Task: estimate the r2SCAN result for TiCo4Ga3 in I4/mmm, #139.
Answer: maximum local magnetic moment 0.96 μB, μ_0M_s 0.00 T, Fermi-level spin polarization magnitude 0.00 % and ferromagnetic stabilization energy relative to the lowest competing magnetic order -40 meV per magnetic atom

Task: estimate the r2SCAN result for Sc4TiNi5 in P4/mmm, #123.
Answer: magnetic moment per atom 0.00 μB/atom

Q: What does r2SCAN give for the (100) surface of Sc3ZnO in Pm-3m?
A: The surface energy σ is 1.38 J m⁻².

Q: What does r2SCAN+U give for CuZn2TeO6 in Ibca, #73?
A: The magnetic moment per atom is 0.00 μB/atom.

Task: estimate the r2SCAN+rVV10, from the optical spectrum result for Zr4Co2In5 in P2/m, #10.
Answer: plasma frequency of the conduction electrons 2.60 eV

Task: estimate the Meep, on r2SCAN with the gap of HSE06 result for AgAsS in Pnma.
Answer: wire-grid polarisation extinction ratio for 248 nm light 33.3 dB and wire-grid polarizer transmittance at 248 nm 44 %

Task: estimate the r2SCAN+rVV10 result for CaAl2P2 in P6_3/mmc, #194.
Answer: modulus of rigidity (G) 52 GPa and Young's modulus (Y) 127 GPa

Q: What does r2SCAN+U give for Li2FeInO4 in I-4m2, #119?
A: The mass density is 5.16 g/cm3 and the E_hull (compound itself excluded from the hull) is 29 meV per atom.